{"formula": "iridium", "xc": "PBEsol + Boltzmann transport with electron-phonon scattering", "remark": "the same calculation in r2SCAN missed its lab check on Hall coefficients for a constant mean free path", "ordinary Hall effect (OHE) coefficient at 295 K (weak field, negative for electrons) [×10⁻¹⁰ m³/C]": 0.405, "phonon-limited Hall mobility μH at 295 K [cm²/(V s)]": 9.5}
{"formula": "an 8-layer stack of MoS2 in AbA BcB CaC AbA BcB CaC AbA BcB stacking", "case": "sites lettered from the bottom, anions in capitals", "xc": "r2SCAN+rVV10", "remark": "not checked against measurements", "change in average atomic-site electrostatic potential from layer 7 to layer 8 (numbered from the bottom up) [mV]": -63.3, "net electron transfer from layer 7 to the overlying layer 8 [×10¹² cm⁻²]": 1.81}
{"formula": "methylated a-SiO2 representing SiOCH, with surface densities of 2.8 nm⁻² for Si-CH3 and 1.4 nm⁻² for OH", "case": "reaction O-H* + WCl5 → O-WCl4* + HCl, simulation cell cross-section 1.45 nm²", "xc": "HSE06-D3(BJ)//r2SCAN+rVV10", "remark": "r2SCAN+rVV10 missed its lab check on barriers; one patch of a glass that a learned potential made; the slab may have a lower form", "activation barrier relative to the adsorbed state [eV]": 0.65, "energy of the transition state with respect to the separated reactants [eV]": -0.38}
{"formula": "surface reaction Ta(NH2)Br5(ads) → Ta(HBr)(NH)Br4(ads) on N-terminated ε-TaN(10-11)", "xc": "RPBE//rev-vdW-DF2", "remark": "this method puts whole depositions too far uphill", "ΔEr (each adsorbed species calculated separately) [eV]": 1.51}
{"formula": "aqueous conversion of [Ru(C5H8NO4)(OH)(H2O)3]⁺ (octahedral, doublet, ligand bound by 1 amine N and 1 carboxyl O, protonated at carboxyl O) to [Ru(C5H8NO4)(OH)(H2O)2]⁺ (octahedral, doublet, ligand bound by 1 amine N and 2 carboxyl O, protonated at carboxyl O)", "case": "balanced by liquid water; ligand, in any protonation state: L-glutamate", "xc": "PBE0-D3(BJ)/SMD//B3LYP-D4 with no outer waters", "remark": "not checked against measurements", "standard Gibbs free energy change at 25 °C [kJ/mol]": 5.3}
{"formula": "wurtzite Al0.67Sc0.33N with Ge on 18.8% of the cation sites and compensating vacancies on 6.25% of the cation sites", "case": "stress-free, one quasi-random Al20Sc16Ge9N48 cell, lowest unconstrained path found for polarization reversal in 48 formula units", "xc": "DFT (LDA)", "remark": "not checked against measurements", "polarisation switching barrier [meV per formula unit]": 49.9}
{"formula": "AlN(10-10) with one NH2 adsorbed at each top-layer Al site and one H at each top-layer N site", "case": "C atom (in C4H10Al; bonded to 3 H and C; one of 2 alike) of the adsorbed product of the step N-H* + AlEt3 → N-AlEt2* + C2H6, adsorption density 1.08 nm⁻²", "xc": "HSE06 ΔSCF on r2SCAN+rVV10 geometries", "remark": "not checked against measurements; the product may have lower forms", "C 1s binding energy shift relative to C bonded to 3 H and C in gas-phase AlEt3 [eV]": -1.39}
{"formula": "scandium(III) fluoride", "sg": "R-3c", "xc": "rev-vdW-DF2", "remark": "not checked against measurements; has imaginary modes", "formation free energy at 200 °C including harmonic vibrational contributions, with solid Sc and F2 gas at 1 bar as reference states [eV/atom]": -3.764, "formation free energy at 300 °C including harmonic vibrational contributions, with solid Sc and F2 gas at 1 bar as reference states [eV/atom]": -3.705, "formation free energy at 400 °C including harmonic vibrational contributions, with solid Sc and F2 gas at 1 bar as reference states [eV/atom]": -3.648}
{"formula": "elementary step HCpEt* → CpEt* + H* on the (10-11) surface of ruthenium", "case": "EtCpH: 1-ethylcyclopentadiene", "xc": "harmonic transition-state theory on RPBE//rev-vdW-DF2", "log10(kf/s⁻¹) at 200 °C": 13.0, "log10(kf/s⁻¹) at 300 °C": 13.1, "log10(kf/s⁻¹) at 400 °C": 13.1, "log10 kb (s⁻¹ per site, unit coverages) at 300 °C": 6.8, "log10 of the reaction probability per incident gas molecule at 300 °C": 0.0}
{"formula": "reaction COOH* → CO* + OH* on Al-terminated γ-TiAl(110)", "xc": "rev-vdW-DF2", "TS C···O distance (bond cleavage) [Å]": 1.74, "abs(ν_imag) at the TS, rigid slab [cm⁻¹]": 310, "Q_ads^TS (Bader, net) [e]": -2.04, "change in forward activation energy on including zero-point energy [eV]": -0.04}
{"formula": "Mo(CO)* → Mo* + CO* on the Mo(321) surface", "xc": "optB88-vdW//rev-vdW-DF2", "remark": "this method puts whole depositions too far uphill", "ΔEr (each adsorbed species calculated separately) [eV]": 0.16}
{"formula": "monoclinic P21/c ZrO2 with 6.25% cation-site Lu doping and 1.56% of O sites vacant for charge compensation", "case": "lattice-matched to the polar phase's (001) plane under 0% biaxial strain, own minimum-energy orientation, cation disorder from a single Zr30Lu2O63 SQS", "xc": "DFT-PBEsol", "remark": "not checked against measurements", "shortest lattice parameter of the pseudocubic cell [Å]": 5.061, "middle pseudocubic lattice parameter [Å]": 5.261, "maximum pseudocubic lattice parameter [Å]": 5.298}
{"formula": "SiO2 on the polar faces of 4H-SiC (model 4)", "case": "Si atom (bonded to 4 C at 1.80 to 1.92 Å; 1.8 Å from the defect's centre; 1.3 Å into the 4H-SiC from the interface at the C face (000-1) of 4H-SiC) at a C dangling bond (backed by three Si) (charge -1; 0.8 Å into the 4H-SiC from the interface at the C face (000-1) of 4H-SiC) in a stack", "xc": "PBEsol ΔSCF on HSE06 geometries", "remark": "atoms' shifts narrowly missed their lab check; one small model of the interface; the frozen core made Si's shifts 12% too large in test molecules", "EB(Si 2p) − ⟨EB⟩(Si 2p inside defect-free 4H-SiC) [eV]": -0.70, "initial-state component of the Si 2p binding-energy shift, referenced to the average peak position inside pristine 4H-SiC [eV]": -0.79, "final-state shift ΔE_final(Si 2p) vs. the mean line inside defect-free 4H-SiC [eV]": 0.09}
{"formula": "the gas-phase dissociative ionization e⁻ + CF3OCHF2 → CF3O⁺ (much stretched) + CHF2 + 2 e⁻", "case": "parent molecule: difluoromethyl trifluoromethyl ether", "xc": "PBE0-D3(BJ)//ωB97X-D3(BJ)", "remark": "DFT may falsely share the charge between the ion's pieces", "Eth (thermochemical, 0 K) [eV]": 17.05}
{"formula": "CCC(ads) on CoAl(110) with Al/Co termination", "xc": "rev-vdW-DF2", "remark": "the program warned about an electronic state", "q_Bader(ads) [e]": -1.82, "adsorption-induced work function change at a coverage of one adsorbate per 0.91 nm² [eV]": 0.11, "highest adsorbate normal-mode frequency (harmonic approximation) [cm⁻¹]": 1463}
{"formula": "CF2 adsorbed on hydroxylated rutile SnO2(110), with 4.7 terminal OH and 4.7 bridging OH per nm²", "case": "coverage 0.78 per nm², intact", "xc": "r2SCAN+rVV10", "remark": "at best metastable, as a reacted form is lower in r2SCAN+rVV10; a bond of the surface opens", "E_def,surf [eV]": 3.04, "molecular deformation energy on adsorption [eV]": 0.25, "interaction energy of adsorbate and substrate frozen in their adsorbed geometries [eV]": -4.98, "nonlocal dispersion contribution to the adsorption energy [eV]": -0.23, "ΔZPE of adsorption [eV]": 0.12, "harmonic wavenumber of the highest-frequency adsorbate mode [cm⁻¹]": 1204}